r²SCAN+D3(BJ) run on Y₆MoO₁₂ (#148) (remark: doubtful: it includes the strain energy of another functional's geometry) finished: formation energy = -3.61 eV atom⁻¹
GGA-PBEsol run on WAl2 (Cmcm) finished: formation energy = -0.10 eV atom⁻¹
r²SCAN run on Al₇P₄As₃ (#146) finished: formation energy = -0.70 eV atom⁻¹
OFR2 run on BaAuSi₂Ge (#107) finished: formation energy = -0.42 eV atom⁻¹
PET-OMAD-S (machine-learned potential) run on LaAgPb (P63mc) finished: formation energy = -0.54 eV atom⁻¹
r²SCAN run on D019 WIr3 (P63/mmc) finished: formation energy = -0.36 eV atom⁻¹
MACE-MPA-0 (machine-learned potential) run on Ca₃LaFe₄C₄ (#107) finished: formation energy = -0.16 eV atom⁻¹
HSE06 run on Mg₃Zn₄Se₇ (#146) finished: formation energy = -1.10 eV atom⁻¹
r²SCAN run on KCaClBr2 (Cmcm) finished: formation energy = -2.41 eV atom⁻¹
HSE06 run on CaNi2P4 (I4/mmm) finished: formation energy = -0.66 eV atom⁻¹
vdW-DF-cx run on CoPSe (#31) finished: formation energy = -0.46 eV atom⁻¹
SevenNet-0 (machine-learned potential) run on Cd₂PbSiPAs₃ (#1) finished: formation energy = -0.04 eV atom⁻¹
HSE06 run on AgBiO₂ (#12) finished: formation energy = -0.70 eV atom⁻¹
BEEF-vdW run on BiSbO₄ (#1) finished: formation energy = -1.24 eV atom⁻¹
rVV10 run on GaAl3N4 (C2/m) (remark: doubtful: it includes the strain energy of another functional's geometry) finished: formation energy = -0.93 eV atom⁻¹
OFR2 run on YNiSi₂ (#166) finished: formation energy = -0.79 eV atom⁻¹